Ta2AsP [P-6m2] by DFT (PBE) (remark: doubtful: it includes the strain energy of another functional's geometry) → ΔE_f -0.74 eV/atom
Ge3Si3N8 [P-6], +0.5% biaxial strain in the (0001) plane by optB88-vdW (remark: doubtful) → directional harmonic mean hole mass ⟨1/m_h*⟩⁻¹ 4.236 m₀